Calculated properties

ωB97M-V/SMD//B3LYP-D4 gives the aqueous reaction of water with the GeO₂ model cluster Ge(OH)₃-OGe(OH)₃ that breaks the Ge–O bond (associative pathway in pure water, 3 extra explicit H2O) (remark: this method missed its lab check) a gas-phase electronic part of the Gibbs energy barrier at 25 °C of -61.1 kJ/mol, a continuum solvation part of the Gibbs energy barrier at 25 °C of 37.4 kJ/mol, a zero-point part of the Gibbs energy barrier at 25 °C of 16.7 kJ/mol, a thermal enthalpy part of the Gibbs energy barrier at 25 °C of -7.5 kJ/mol and an entropic (-TΔS) part of the Gibbs energy barrier at 25 °C of 63.6 kJ/mol.
rev-vdW-DF2 predicts that an ordered monolayer of the phosphonic acid C2H7O3P (R-PO(OH)2 → RPO3H* + ½ H2, R = ethyl) on bare W(110) (4.04 molecules per nm², 2 per cell) (remark: not checked against measurements) has a reaction energy per molecule (from the uncoated surface and the gas, negative if favourable) of -2.83 eV, a reaction energy per area (from the uncoated surface and the gas, negative if favourable) of -11.4 eV/nm² and a work function of the uncoated surface of 5.08 eV.
ωB97M-V//ωB97X-D3(BJ) gives H-atom loss on electron ionization of gaseous SbH₃ (products: SbH₂⁺ + H + 2 e⁻) (remark: not checked against measurements) a thermochemical threshold energy at 0 K of 11.41 eV.
B2GP-PLYP-D3(BJ)//ωB97X-D3(BJ) gives gaseous GeS (name: germanium monosulfide) (remark: not checked against measurements) an adiabatic ionization energy of 9.93 eV, a vertical electron affinity of 0.42 eV, an adiabatic electron affinity of 0.58 eV and an anion vertical detachment energy of 0.64 eV.
B3LYP-D4/C-PCM gives the Si–N scission of a water-solvated silicon nitride cluster (Si(NHSiH₃)₂(NH₂)-NHSiH₃) by HF in combination with the H₃O⁺ cation (1 M pre-complexed etchant, +3 explicit H2O, associative route) (remark: this method missed its lab check; probably overstates the barrier, as another protonated group would leave first; ωB97M-V's Si-N barriers are far below those from measured etch rates) a Gibbs energy rise at 25 °C (between the two points that set ωB97M-V's barrier) of 32.2 kJ/mol.
r2SCAN+rVV10 gives initially clean NiAl(110) after adsorption of 4.3 Cl atoms per nm² (surface unit cell of 0.92 nm²) (remark: from a provisional projection) a mean ICOHP of the intact back bonds to Al before the modification (surface Ni bonded to 1 Cl of the added atoms) of -1.56 eV and a mean ICOHP of the intact back bonds to Al after the modification (surface Ni bonded to 1 Cl of the added atoms) of -1.43 eV.
r2SCAN ΔSCF on r2SCAN+rVV10 geometries gives a C atom (in C4H10AlO; bonded to H, O and 2 C) of reacted AlMe2(OiPr) (split into C4H10AlO (on Mo and O) and CH3 (on Mo)) on Mo(110)-(2×1) with 0.5 ML of O in threefold hollow sites (areal coverage of 0.89 per square nanometer) (remark: not checked against measurements; other products may be lower) a core-level C 1s binding-energy shift (relative to C bonded to H, O and 2 C in gaseous AlMe2(OiPr), after adding the adsorbate-free surface's work function) of -0.35 eV, an initial-state part of the C 1s shift (relative to C bonded to H, O and 2 C in gaseous AlMe2(OiPr), after adding the adsorbate-free surface's work function) of 1.57 eV and a final-state (screening) part of the C 1s shift (relative to C bonded to H, O and 2 C in gaseous AlMe2(OiPr), after adding the adsorbate-free surface's work function) of -1.92 eV.
B3LYP-D4/C-PCM with no outer waters gives the [Ag(NH₂OH)(OH)] species in an aqueous medium (linear, singlet, ligand bound by 1 amine N, protonated at O on N; ligand, in any protonation state: hydroxylamine) a O-H bond length of the most positive H of 0.971 Å, a zero-point energy of 141.5 kJ/mol and a coordination number of Ag of 2.
r2SCAN+rVV10//rev-vdW-DF2 gives the reaction NH2* + O* → NH* + OH* on Si-terminated TaSi2(10-12) (remark: not checked against measurements; the surface itself rearranges) a reaction energy (each species adsorbed separately) of 0.47 eV.
ωB97M-V//ωB97X-D3(BJ) predicts that the gas-phase dissociative ionization e⁻ + SnHMe3 → SnMe3 + H⁺ + 2 e⁻ (remark: not checked against measurements) has a thermochemical threshold energy at 0 K of 16.70 eV.
r2SCAN+rVV10 predicts that an inhibitor layer of ethanol (bound by EtOH → C2H5O* + H*, opening a bond of the surface) on Si(100)-(2×1), with one H on each dimer atom (1.18 nm² cell) (remark: this method missed its lab check on layers' densities and losses; this layer may not form) has a saturation coverage (until sites run out or further molecules gain over 0.5 eV less than the first) of 3.4 molecules per nm².
RPBE//r2SCAN+rVV10 gives the reaction O-H* + MoF6 → O-MoF5* + HF on O-terminated TiN(111) with 1 ML O on the sites of the next N layer and H on 1/3 of the O atoms (0.93 nm² surface unit cell) (remark: r2SCAN+rVV10 missed its lab check on barriers; includes a rearrangement of the surface) an activation barrier (from the adsorbed state) of 1.77 eV.